Compound & System & Functional & Result \\
\hline
first intermediate in the cleavage of the Si–O bond of the SiO$_{2}$ cluster model Si(OSiH$_{3}$)$_{2}$(OH)-OSiH$_{3}$ by NH$_{3}$ in aqueous solution & 3 further explicit waters, etchant at 1 mol/L, associative path; at this point: adduct & B3LYP-D4/C-PCM & Si-O bond distance (bond to the leaving group) 1.670 Å; internuclear separation R(Si–N) of the new bond 2.004 Å; ∠(new bond, bond to LG) 85 degrees \\
the product complex of the gas-phase reaction Al(CH3CH(CH3)O)(CH3)2 + Si(OCH3)(OSiH3)3 → Al(CH3O)(CH3)2 + Si(OSiH3)3(OCH(CH3)2) & singlet; second reactant: a molecular model of a methoxy group; surface modeled: silica & ωB97X-D3(BJ) & Si-O bond distance (bond that forms during the reaction) 1.68 Å; Si-O Mayer bond order (bond formed by the reaction) 0.93 \\
third intermediate in the aqueous cleavage of the Si-O bond of Si(OSiH3)F2-OSiH3 (a cluster model of SiO2) by water (helped by H3PO4) & 3 further explicit waters, etchant at 1 mol/L, associative path; at this point: adduct & B3LYP-D4/C-PCM & Si-O bond distance (bond to the leaving group) 1.856 Å \\
TS1 (aqueous Si–O cleavage by HF$_{2}$⁻, Si(OH)F$_{2}$-OSiH$_{3}$ cluster model of SiO$_{2}$) & no further explicit waters, etchant at 1 mol/L, associative path; at this point: Si-F forms & B3LYP-D4/C-PCM & Si-O bond distance (bond to the leaving group) 1.610 Å; imag. freq. (abs. value) 103 cm^-1; forming Si–F bond distance 2.389 Å; angle between the incoming and leaving groups at the reaction center 80 degrees \\